{"formula": "isolated Ru adatom on Cu(111) with 25% Zn in the top layer", "xc": "r2SCAN+rVV10", "remark": "this method missed its lab check on metal adatoms; the added element's arrangement is assumed", "adsorption energy from the free atom (negative if bound) [eV]": -3.592}